{"compound": "Ge2Se3", "space_group": "R-3m", "method": "r2SCAN+rVV10", "net moment [μB/atom]": 0.00}
{"compound": "Ag2Bi4O6(CO3)", "space_group": "Fmm2", "method": "optB86b-vdW", "energy of formation [eV/atom]": -1.15}